hexagonal Mn3Ga, W substituting for Ga, 1 in 6 | GGA-PBEsol (remark: not the ground state; doubtful) | D(E) averaged from about 0.4 eV below to about 0.4 eV above EF: 1.201 states/eV per atom | spin polarization around the Fermi energy: -4.82 % | net spin magnetization integrated over the cell: 0.877 μ_B | largest single-site spin moment (m_max): 1.665 μ_B
CdNbVO6 [Amm2] | PET-OMAD-S+D3(BJ) (machine-learned potential) | volume per atom: 18.1 Å3/atom
Ba2CuZn [No. 194] | r²SCAN | volume per atom: 37.7 Å3/atom
Nb15Rh [No. 221], Ta substituting for Nb (site 4 of 4), 1 in 30 | r²SCAN | D(E) averaged from about 0.4 eV below to about 0.4 eV above EF: 1.114 states/eV per atom
Pt3TiTeSe7 [No. 8], 2D sheet, 2 layers | HSEsol (remark: doubtful) | electron affinity: 5.20 eV
SrSbAsO6 [P312], (11-20) surface, 10.2 Å film | SCAN+rVV10 (remark: doubtful: it includes the strain energy of another functional's geometry) | E_surf: 1.27 J/m2
RuNi8 [No. 139], (101) facet, 12.7 Å film | HSEsol | calculated band gap: 0.00 eV
NbPdSi [No. 62], (010) facet, 3.7 Å film | HSE (remark: doubtful: it includes the strain energy of another functional's geometry) | E_surf: 2.19 J/m2